wurtzite SnC, neutral interstitial Sn, supercell size: 36 atoms, chemical potential limit: C-rich; optB88-vdW (remark: doubtful: it includes the strain energy of another functional's geometry); defect formation enthalpy ΔHf: 7.25 eV
In3N2As (P63mc), neutral vacancy on the N sublattice (site 2 of 2), pure-element reservoirs, 36-atom supercell; PBE; defect formation enthalpy ΔHf: 0.96 eV
ScBiSSeTe, neutral Se-on-S antisite defect (next to 2 Bi and 4 Sc) in a sheet, pure-element reservoirs, 20-atom supercell; PET-OMAD-S (machine-learned potential); defect formation enthalpy ΔHf: 0.25 eV
ordered Hf0.25Zr0.75N (Imm2), neutral vacancy on the Hf sublattice, pure-element reservoirs, 32-atom supercell; r²SCAN; defect formation enthalpy ΔHf: 4.22 eV
AgCoO2 (R-3m), neutral vacancy on the O sublattice, pure-element reservoirs, 28-atom supercell; PBEsol; defect formation enthalpy ΔHf: 3.05 eV
orthorhombic La2Ti2O7 (Cmc21), neutral interstitial O, pure-element reservoirs, 44-atom supercell; r²SCAN (remark: doubtful: it includes the strain energy of another functional's geometry); defect formation enthalpy ΔHf: 1.30 eV
NaZnAs (P4/nmm), neutral vacancy on the Na sublattice, pure-element reservoirs, 24-atom supercell; PBEsol (remark: doubtful); defect formation enthalpy ΔHf: 1.26 eV
Ti5Ga4 (P63/mcm), neutral Ti vacancy (14-fold site), 36-atom cell, Ga-rich; r²SCAN; defect formation enthalpy ΔHf: 1.69 eV
ZrSSe, neutral vacancy on the Zr sublattice (next to 2 S and 4 Se) in a sheet, pure-element reservoirs, 36-atom supercell; PET-OMat-S (machine-learned potential); defect formation enthalpy ΔHf: 6.18 eV
SiO2 (P6322), neutral vacancy on the O sublattice (site 1 of 2), supercell size: 36 atoms, chemical potential limit: O-rich; PBEsol (remark: doubtful: the cell's symmetry or starting geometry may have kept it from a lower structure); defect formation enthalpy ΔHf: 5.18 eV
ordered BaZr0.5Ti0.5O3 (Pmm2), neutral Zr-on-Ti antisite defect, pure-element reservoirs, 40-atom supercell; MACE-MPA-0+D3(BJ) (machine-learned potential); defect formation enthalpy ΔHf: -0.69 eV
ordered Pt5TlAs0.5P0.5 (Pmmm), neutral interstitial Pt, pure-element reservoirs, 28-atom supercell; LDA (remark: doubtful: it includes the strain energy of another functional's geometry); defect formation enthalpy ΔHf: 2.04 eV
CuZnS2 (P3m1), neutral Li in an interstitial position, (0001) biaxial strain ε = +2%, 36-atom cell, relative to the pure elements; PBE (remark: doubtful: it includes the strain energy of another functional's geometry); defect formation enthalpy ΔHf: -1.86 eV
Nb5C2N3 (Cm), neutral vacancy on the Nb sublattice (site 5 of 5), pure-element reservoirs, 30-atom supercell; PET-OMat-S (machine-learned potential); defect formation enthalpy ΔHf: 4.71 eV
half-Heusler ScNiSb, neutral Sb-on-Sc antisite defect, pure-element reservoirs, 48-atom supercell; r²SCAN+rVV10; defect formation enthalpy ΔHf: 3.65 eV
WSe2 (P63/mmc), neutral interstitial W, -3% biaxial (0001) strain, 24-atom supercell, Se-rich conditions; PBE+D3(BJ); defect formation enthalpy ΔHf: 6.23 eV